Simulation summary

[DFT-r2SCAN] Ni7 Si4 Y3 [C2/m]: colour CIELAB (L*) = 78, colour CIELAB (a*) = 0.00, colour CIELAB (b*) = 3, colour CIELAB (C*) = 4
[DFT-r2SCAN] Ca3 Ga2 Mg1 [P4/mmm]: colour CIELAB (L*) = 84, colour CIELAB (a*) = -3, colour CIELAB (b*) = 5, colour CIELAB (C*) = 5